Benchmark for Gd3MnAlS7 (P63)

Lattice constant a: calculated: PBE+U 9.791 Å | measured: 9.715 Å
Lattice constant c: calculated: PBE+U 6.164 Å | measured: 6.12 Å